When RuIr3 (Pm-3m, No. 221) is calculated with PBEsol+DMFT, the largest lasting moment of a d shell in the paramagnet is 0.114 μB, the largest instantaneous moment of a d shell is 1.559 μB and the mass enhancement of the quasiparticles is 1.061.
When BaCrNiAs2 (I-4m2, No. 119) is calculated with PBEsol+DMFT, the largest lasting moment of a d shell in the paramagnet is 2.238 μB and the largest instantaneous moment of a d shell is 2.950 μB.